Calculated properties

harmonic transition-state theory on RPBE//rev-vdW-DF2 predicts that decomposition of adsorbed CH3C(C)CHC(CH3)CO to adsorbed CH3C(C)CHCCH3 and adsorbed CO on the Ru(0001) surface has a log10 k_f(200 °C) in s⁻¹ of 4.5, a log10 k_f(300 °C) in s⁻¹ of 6.1, a log10 k_f(400 °C) in s⁻¹ of 7.2 and a log10(k_rev/s⁻¹) at 300 °C, per site at unit coverages of 0.0. harmonic transition-state theory on RPBE//rev-vdW-DF2 gives POF3* → PF2O* + F* on Mo(110) a log10 k_f(200 °C) in s⁻¹ of 12.7, a log10 k_f(300 °C) in s⁻¹ of 12.7, a log10 k_f(400 °C) in s⁻¹ of 12.7, a log10(k_rev/s⁻¹) at 300 °C, per site at unit coverages of -0.7 and a log10 γ at 300 °C, γ = reaction probability per gas-surface collision of 0.0.